Compound & Space group & Case & Functional & Work function φ [eV] \\
\hline
Ba3Ga2Si4 & C2/m & (001) surface, 8.8 Å film & r²SCAN & 3.45 \\
SrCa2Zn3 & P4/mmm & (110) surface, 10.4 Å film & r²SCAN & 2.99 \\
palladium phosphide sulfide (PdPS) & P2$_{1}$3 & (001) surface, 14.5 Å film & HSE06 & 5.41 \\
LaPdIn & P-62m & (10-10) surface, 19.7 Å film & r²SCAN & 2.75 \\